Simulation summary

With DFT-r2SCAN, we obtain for CoGaGe (Pnma) an interband ε_2 at 0.5 eV of 48, an interband ε_2 at 0.75 eV of 34, an interband ε_2 at 1 eV of 26, an interband ε_2 at 1.25 eV of 22, an interband ε_2 at 1.5 eV of 19 and an interband ε_2 at 2 eV of 16.
Calculations on Ag3IF2 (C2/m) with r2SCAN+SOC yield a VB spin splitting of 0.00 meV, a spin-splitting parameter α of the valence band of 0.00 eV Å, a spin splitting Δ_CB of 0.00 meV and a conduction-band spin-splitting constant α of 0.00 eV Å.
With DFT-r2SCAN, we obtain for tetragonal La₂O (P4/mmm, tetragonal) a bare plasma frequency ω_pl of 5.21 eV, an RMS Fermi velocity of 4.86 ×10⁵ m/s, a ρ·λ of 9.62 ×10⁻¹⁶ Ω m², a ħω_p,min of 5.13 eV, a maximum plasma energy ħω_p of 5.37 eV and a product of resistivity and electron mean free path along the most favourable axis of 9.57 ×10⁻¹⁶ Ω m².
Calculations on rhombohedral Na₃PtGa₃O₈ (R-3m, rhombohedral) with DFT-r2SCAN yield a Ga–O nearest-neighbor distance of 2.01 Å, a Pt–O nearest-neighbor distance of 2.02 Å and a Na–O nearest-neighbor distance of 2.37 Å.